Calculated properties

According to DFT (r2SCAN), ZrFeBC (space group P4/nmm) has a number of 2p electrons per carbon atom in filled states of 3.3 and an occupied C 2p band center relative to the Fermi level of -4.08 eV.
At the r2SCAN+rVV10 level, C10H10HgI2N4 (space group P-1) shows a number of 1s electrons per hydrogen atom in filled states of 0.7, a centre of gravity of the occupied H 1s states with respect to the top of the valence band of -5.89 eV, a number of 5p electrons per iodine atom in filled states of 5.5 and a centre of gravity of the occupied I 5p states with respect to the top of the valence band of -0.91 eV.